Computed values

Q: What does PBEsol give for iron diboride (FeB2) (Pmmn, orthorhombic)?
A: The density of states within about 0.4 eV of the Fermi level is 0.363 states/eV per atom.

Q: What does AM05 give for AgCuF6 (R-3, rhombohedral) (remark: doubtful: a missing or small moment may come from starting with too little spin, or none)?
A: The magnetic moment is 0.00 μB/atom.

Task: estimate the PBEsol result for HfVPd2Si4 (P4/mmm, tetragonal).
Answer: lowest optical phonon at the zone centre (negative if imaginary) 68.38 cm⁻¹

Measurements on ZrSi (phase not stated) find a formation enthalpy of -35.3 kcal/mol (298 K).
Q: What does HSE06 give for β-ZrSi (Cmcm) (remark: doubtful: it includes the strain energy of another functional's geometry)?
A: The formation energy is -1.03 eV/atom.

Q: What does HSE06 give for Ti2MoAl5 (Pmm2, orthorhombic)?
A: The lowest optical phonon at the zone centre (negative if imaginary) is 170.7 cm⁻¹.

Q: What does OFR2 give for full-Heusler VRu2Si (at a pressure of 7.5 GPa) (remark: not the ground state)?
A: The density of states within about 0.2 eV of the Fermi level is 0.581 states/eV per atom, the mean Fermi velocity is 2.122 10⁵ m/s, the spin polarisation near the Fermi level is 93.11 % and the largest spin moment on one atom is 0.938 μB.

Q: What does PBEsol give for beta-aluminium titanate (+2% [001] uniaxial strain, lateral dimensions fixed)?
A: The calculated smallest direct gap is 3.321 eV.

Q: What does HSE06 give for ordered Ga0.4Al0.6As0.6Sb0.4 (Imm2, orthorhombic)?
A: The longest distance from As to its first shell of neighbours is 2.498 Å.

Q: What does PBEsol give for LaSi2TaO8 (I-4m2)?
A: The formation energy is -2.91 eV/atom.

Q: What does r²SCAN give for BaIrPdO6 (P312)?
A: The volume is 15.2 Å³/atom.

Task: estimate the HSE06 result for CoCuAl2 (Fm-3m, cubic) (lattice parameters set to IrCuAl2 values) (remark: doubtful).
Answer: magnetic moment 0.40 μB/atom

Task: estimate the PBEsol+D3 result for RbKTe (P4/nmm, tetragonal).
Answer: formation energy -1.10 eV/atom